According to hybrid DFT (HSE06), Y₂Au₂Te (space group P6̄m2) has a heat of formation of -1.0 eV/atom.
According to hybrid DFT (HSE06), Mg₂Zn₃S₃Se₂ (space group R3m) (remark: doubtful: it includes the strain energy of another functional's geometry) has a heat of formation of -1.1 eV/atom.
According to hybrid DFT (HSE06), ZrPdAuZn (space group F4̄3m) (remark: doubtful: it includes the strain energy of another functional's geometry) has a heat of formation of -0.6 eV/atom.
At the PET-OMat-S (machine-learned potential) level, KLi₂Ag₂NBr₂ (space group R3̄m) shows a heat of formation of -0.5 eV/atom.
According to r²SCAN+SOC, TiZn₂ (space group P6̄2m) has a heat of formation of -0.2 eV/atom.
At the DFT (LDA) level, Y3TeS2 (space group P-3m1) (remark: doubtful: it includes the strain energy of another functional's geometry) shows a heat of formation of -2.0 eV/atom.
At the DFT (r2SCAN) level, ZnCd₄S₂Te₃ (space group R3m) shows a heat of formation of -0.6 eV/atom.
According to DFT (LDA), AlGeP (space group P3m1) (remark: doubtful: it includes the strain energy of another functional's geometry) has a heat of formation of -0.3 eV/atom.
According to TM, Ta₂GaGe (space group R3m) has a heat of formation of -0.2 eV/atom.
At the DFT (r2SCAN) level, CdZn₃Se₄ (space group Pm) shows a heat of formation of -0.8 eV/atom.
According to hybrid DFT (HSE06), Hf₃V₂In (space group Cmmm) has a heat of formation of -0.3 eV/atom.
According to DFT (LDA), SnPbSi₂Se₆ (space group P312) has a heat of formation of -0.4 eV/atom.
According to DFT (PBEsol), TaOsP (space group P-62m) has a heat of formation of -0.6 eV/atom.
According to rev-vdW-DF2, NbSe₂IBr (space group P1̄) has a heat of formation of -0.8 eV/atom.
According to DFT (LDA), ZrRuI6 (space group P31m) has a heat of formation of -1.0 eV/atom.
According to r²SCAN+D3(BJ)+SOC, Zr₆AuSn (space group Pm3̄) has a heat of formation of -0.5 eV/atom.
According to DFT (PBEsol), MoAg₂Cu (space group I4/mmm) has a heat of formation of 0.6 eV/atom.
At the DFT (LDA) level, Pd₂AlGa (space group P4/mmm) shows a heat of formation of -0.8 eV/atom.
According to hybrid DFT (HSE06), Cu₃SbTe₄ (space group I4̄2m) (remark: doubtful: it includes the strain energy of another functional's geometry) has a heat of formation of -0.2 eV/atom.
At the optB88-vdW level, AsScSeTe₂ (space group R3̄m) (remark: doubtful: it includes the strain energy of another functional's geometry) shows a heat of formation of -0.7 eV/atom.
According to hybrid DFT (HSE06), Au₃Sn₆BiSb₂ (space group C2/m) has a heat of formation of 0.0 eV/atom.
At the DFT (r2SCAN) level, ZrTaAg (space group P4/nmm) shows a heat of formation of 0.0 eV/atom.
At the DFT (r2SCAN) level, K₂TlInBr₄ (space group P2/m) shows a heat of formation of -1.5 eV/atom.
At the hybrid DFT (HSE06) level, K2EuCdBiSb (space group I212121) shows a heat of formation of -0.7 eV/atom.
According to PET-OMat-S (machine-learned potential), Ru₂Pt₃ (space group R3̄m) has a heat of formation of 0.0 eV/atom.
According to hybrid DFT (HSE06), Ag₂ZrSeTe₂ (space group Cmc2₁) has a heat of formation of -0.7 eV/atom.
At the MACE-MPA-0 (machine-learned potential) level, Nb2C (space group Pnnm) shows a heat of formation of -0.5 eV/atom. When Nb2C (phase not stated) is measured, the formation enthalpy is -186.3 kJ/mol, or -0.6436 eV/atom (298 K).
According to TM, AuAsTe (space group Cm) (remark: doubtful: it includes the strain energy of another functional's geometry) has a heat of formation of 0.0 eV/atom.
According to AM05, MgHgSiGeP₄ (space group I4̄) has a heat of formation of -0.2 eV/atom.
According to rev-vdW-DF2, K2NaRhH6 (space group P-3m1) has a heat of formation of -0.3 eV/atom.
According to DFT (PBEsol), CsRbNa₂S₂ (space group P4mm) has a heat of formation of -1.1 eV/atom.
At the AM05 level, Mg6NPBi2 (space group Fm-3m) (remark: doubtful: it includes the strain energy of another functional's geometry) shows a heat of formation of -0.5 eV/atom.